(01-12) facet of InF<sub>3</sub>, ligand transfer F* + HCl → Cl* + HF, which hands Cl to a top In atom (originally bonded to 6 F), simulation cell with a 1.17 nm² cross-section parallel to the surface by transition-state theory on ωB97M-V//r²SCAN+rVV10 (remark: r2SCAN+rVV10 missed its lab check on barriers) → log10 of the gas-surface reaction rate per open site in s⁻¹ at 1 Torr and 250 °C, gas phase as the initial state 4.8, log10 of the gas-surface reaction rate per open site in s⁻¹ at 1 Torr and 350 °C, gas phase as the initial state 4.5, log10 k (k in s⁻¹) at 150 °C, starting from the adsorbed state 11.2, log10 k (k in s⁻¹) at 250 °C, starting from the adsorbed state 11.4, log10 k (k in s⁻¹) at 350 °C, starting from the adsorbed state 11.6
W_3 on single-layer MoS<sub>2</sub>, most favorable stacked or standing-up configuration by r²SCAN+rVV10 → minimum W–W distance within the cluster 2.37 Å, nearest-neighbour distance to surface S 2.25 Å, sum of the Bader charges of the cluster atoms 1.58 e, Hirshfeld-partitioned net spin moment on the supported cluster 0.2 Bohr magnetons, binding energy of the cluster to the surface, relative to the free cluster in the same frozen geometry (positive if bound) 4.52 eV